Crystal & Space group & Method & Remark & Excess enthalpy over a mechanical mixture of P2/m CoAgCu and P2/m CoAgRu [meV per atom] \\
\hline
Ag4Co4Cu3Ru & Cm & MACE-MPA-0 (machine-learned potential) & doubtful: the cell and its end members may not have kept one structure & 12.74 \\
Ag2Co2CuRu & C2/m & HSE06 & doubtful: it includes the strain energy of another functional's geometry & 36.81 \\